| formula | symmetry | theory | result |
|---|---|---|---|
| AcTeI | Pmmn | r2SCAN+rVV10 | formation energy -1.79 eV per atom |
| Ba4IrCuZn2 | P-6m2 | r2SCAN+rVV10 | Cu–Zn nearest-neighbor distance 2.57 Å; Ir–Zn nearest-neighbor distance 2.57 Å; Ba–Ir nearest-neighbor distance 3.30 Å; Ba–Zn nearest-neighbor distance 3.30 Å |
| KTi2F7 | P2/m | r2SCAN+U | bulk modulus K 85 GPa |
| Hf$_3$Zr$_3$RhBi$_2$ | P-62m | r2SCAN meta-GGA | Zr quadrupolar coupling constant C$_Q$ (absolute value) 28.0 MHz; highest nuclear quadrupole resonance frequency of zirconium 7.78 MHz; Rh-site V$_{zz}$ 18.1 ×10²¹ V/m²; electric field gradient asymmetry η at the rhodium nucleus 0.00; Bi-site V$_{zz}$ -2.49 ×10²¹ V/m²; electric field gradient asymmetry η at the bismuth nucleus 0.00 |
| Li2InAsS4 | Imma | r2SCAN meta-GGA | As–S nearest-neighbor distance 2.59 Å; In–S nearest-neighbor distance 2.62 Å; Li–S nearest-neighbor distance 2.63 Å |
| Ag4Al3 | P-1 | r2SCAN meta-GGA | real part of the dielectric function at 633 nm -18; imaginary relative permittivity (2nk) at 633 nm 22 |
| ludlockite PbFe$_4$As$_{10}$O$_{22}$ | - | r2SCAN+U+rVV10 | formation energy -1.46 eV per atom |
| Bi2MgSe4 | Fd-3m | r2SCAN+rVV10 | conduction-band density-of-states effective mass 0.46 m₀; effective density of states at the conduction band edge at 300 K 7.7e+18 cm^-3; energy separation to the next conduction band 0.19 eV; m$_h$ 0.74 m₀; m*$_{DOS}$,h 3.3 m₀; valence-band effective DOS at 300 K 1.5e+20 cm^-3 |